Computed values

BaTiO3 in #221, in the BaSnO3 lattice / PET-OMat-S (machine-learned potential) / Hill-averaged shear modulus GH: 72.47 GPa / E_Hill: 172.6 GPa / elastic tensor component C11: 156.3 GPa / elastic tensor component C12: 61.40 GPa / elastic tensor component C44: 96.27 GPa / Poisson's ratio (Voigt–Reuss–Hill average): 0.191 [experiment: unstrained BaTiO3 (P4mm): Poisson's ratio 0.34 (ceramic, 298 K, about 99% dense, ultrasonic); unstrained BaTiO3 (cubic, Pm-3m): Young's modulus 120 GPa (ceramic, above Tc), C11 214 GPa, C12 140 GPa, C44 119 GPa; unstrained BaTiO3 (tetragonal, P4mm): shear modulus 67 GPa (polycrystal, 293 K)]